First-principles data

triclinic Ba4TiN4 (space group P-1), Pm_Ba defect, 2i, frac. coords. 0.21 0.01 0.06, atomic μ fixed by the host's decomposition phases | r2SCAN with HSE06 band edges (remark: further charges may be stable) | formation energy for E_F in the middle of the band gap: 0.25 eV